Task: estimate the r2SCAN+rVV10 result for t-phase HfO$_{2}$ (space group P42/nmc) with 3.12 cation% Si and 3.12 cation% Ti (fully relaxed, single Hf$_{30}$SiTiO$_{64}$ SQS) (remark: the tetragonal cell is distorted, and is tetragonal only on average).
Answer: d$_{mean}$(O), bond length 2.089 Å